Calculations on ZnIn<sub>2</sub>SnAs<sub>4</sub> (No. 121) with HSE06 with spin–orbit coupling yield a relaxation-time-normalized electrical conductivity of the undoped crystal at 300 K of 5.9e-05 ×10¹⁸ per Ω m s, a relaxation-time-normalized electrical conductivity of the undoped crystal at 600 K of 0.022 ×10¹⁸ per Ω m s and a relaxation-time-normalized electrical conductivity of the undoped crystal at 900 K of 0.19 ×10¹⁸ per Ω m s.